| compound | symmetry | functional | remark | hole eff. mass (directional harmonic avg.) [m_e] |
|---|---|---|---|---|
| ScLuO3 | P3m1 | PBE | - | 0.805 |
| ordered Cd₀.₅Zn₀.₅SnO₂ | No. 99 | rVV10 | - | 0.711 |
| BaCaOSe | P4/mmm | GLLB-SC | doubtful | 1.227 |
| ordered Li₀.₂₅Na₁.₇₅O | No. 12 | PBEsol | doubtful | 1.046 |